With r2SCAN+rVV10, we obtain for CuHg8Zn3Se12 [P1] a mass per unit volume of 7.41 g cm⁻³, a decomposition energy ΔE_d (compound minus competing phases) of 33 meV atom⁻¹, a cohesive energy per atom of 2.34 eV/atom and a density of states at the Fermi level of 0.27 per eV per atom.

Calculations on MnNi3Ga [Amm2] with r2SCAN yield a mass per unit volume of 8.60 g cm⁻³, a decomposition energy ΔE_d (compound minus competing phases) of 22 meV atom⁻¹, a cohesive energy per atom of 4.31 eV/atom and a density of states at the Fermi level of 0.35 per eV per atom.

Calculations on CaHfIr2 [P4/mmm] with r2SCAN yield a mass per unit volume of 13.54 g cm⁻³, a decomposition energy ΔE_d (compound minus competing phases) of -2 meV atom⁻¹, a cohesive energy per atom of 6.47 eV/atom and a density of states at the Fermi level of 0.29 per eV per atom.

Calculations on La3Sn [Pm-3m] with r2SCAN+rVV10 yield a mass per unit volume of 7.04 g cm⁻³, a decomposition energy ΔE_d (compound minus competing phases) of -10 meV atom⁻¹, a cohesive energy per atom of 4.59 eV/atom and a density of states at the Fermi level of 1.26 per eV per atom.